DFT results

With ωB97M-V/SMD//B3LYP-D4 with no outer waters, we obtain for [Ba(OH)(H2O)7]⁺ in aqueous solution (distorted dodecahedral, singlet) a HOMO energy of -9.893 eV, a LUMO energy (may be a diffuse state) of 0.272 eV, a continuum solvation energy of -356.0 kJ/mol and a dipole moment (about the center of mass) of 10.80 D.
With RPBE-D3//r2SCAN+rVV10, we obtain for acetone adsorbed on bare Cu2O(111) (coverage 0.81 per nm², intact) an adsorption energy (negative if bound) of -1.12 eV.
With ωB97M-V//ωB97X-D3(BJ), we obtain for the gas-phase dissociation MoCp(allyl)(CO)2⁺ → Mo(allyl)(CO)2⁺ + Cp (remark: not checked against measurements) a dissociation energy at 0 K of 4.80 eV.
Calculations on the gas-phase reaction GeMeF3 → GeF3 + Me with a collision-limit estimate on ωB97M(2)//PBE0-D3(BJ) (remark: not checked against measurements) yield a log10 of an upper bound on the high-pressure rate constant in s⁻¹ (200 °C) of -21.9, a log10 of an upper bound on the high-pressure rate constant in s⁻¹ (300 °C) of -14.9 and a log10 of an upper bound on the high-pressure rate constant in s⁻¹ (400 °C) of -10.0.
Calculations on the reaction O-H* + SiH2(NEt2)2 → O-SiH2(NEt2)* + HNEt2 (SiH2(NEt2)2 = bis(diethylamino)silane) at a full inhibitor layer of (dimethylamino)trimethylsilane (bound by SiMe3(NMe2) + H* → SiC3H9* + C2H7N; 0.7 per nm²) on SiOCH model surface of methylated a-SiO2 (2.8 Si-CH3/nm², 1.4 OH/nm²) (1.45 nm² cell) with r2SCAN+rVV10 (remark: not checked against measurements; a higher saddle may lie on the way; an unconfirmed saddle; one patch of a glass that a learned potential made; the slab may have a lower form) yield a transition-state energy (relative to the separated reactants) of 0.29 eV, an activation barrier (from the adsorbed state) of 1.05 eV and a shift of the transition-state energy by the inhibitor (inhibited less uninhibited surface, each at its best site) of 0.88 eV.
Calculations on gaseous WFCl2 (name: dichlorofluorotungsten) with B2GP-PLYP-D3(BJ)//ωB97X-D3(BJ) (remark: not checked against measurements) yield a vertical ionization energy of 8.52 eV and a vertical electron affinity of 1.40 eV.
Calculations on the band of the bend of OH bonded to Hf (mixed with the bend of OH bonded to two Hf; the lower in wavenumber of 2 such; one mode per cell) on HfO2 (amorphous, surface OH: 6.7 nm⁻²) (1.2 nm² cell) with r2SCAN+rVV10 (remark: not checked against measurements; one small patch, and a learned potential made the glass) yield an infrared intensity (per cell, field normal to the surface) of 9.6 km/mol.
With ωB97M-V//ωB97X-D3(BJ), we obtain for the gas-phase dissociation HfCl(OMe)2⁻ → Hf(OMe)2⁻ + Cl (remark: not checked against measurements) a dissociation energy at 0 K of 5.53 eV.
With transition-state theory on r2SCAN+rVV10, we obtain for the reaction Si-H* + HfCl4 → Si-HfCl3* + HCl (ligand exchange on a hydrogen-ended surface) on Si(100)-(2×1), with one H on each dimer atom (1.18 nm² cell) (remark: not checked against measurements; the products lie above the transition state) a log10 of the rate constant of crossing the barrier in s⁻¹ (from the adsorbed state, 300 °C) of -1.4 and a log10 of the rate constant of crossing the barrier in s⁻¹ (from the adsorbed state, 400 °C) of 0.8.
Calculations on a single Ni adatom on one layer of pseudomorphic Ni on Ru(0001) with transition-state theory on PBEsol (remark: not checked against measurements; it's partly embedded in the top layer; the added element's arrangement is assumed; the prefactor is assumed, and may be tenfold off) yield a rate per path of exchange with a surface atom (25 °C) of 400000 s⁻¹, a rate per path of exchange with a surface atom (100 °C) of 1.1e+07 s⁻¹, a rate per path of exchange with a surface atom (250 °C) of 4.8e+08 s⁻¹ and a rate per path of exchange with a surface atom (400 °C) of 4e+09 s⁻¹.
With scalar-relativistic LDA, we obtain for a single gas-phase pair of neutral Co and Pb atoms (lowest electronic state found, relative to the separate atoms) (remark: not checked against measurements) an interaction energy (0.8 Å apart) of 476.2 eV and an interaction energy (0.9 Å apart) of 292.9 eV.
Calculations on the reaction CHC* → C2* + H* on Mo(111) with optB88-vdW//rev-vdW-DF2 (remark: not checked against measurements) yield a reaction energy (each species adsorbed separately) of -0.32 eV.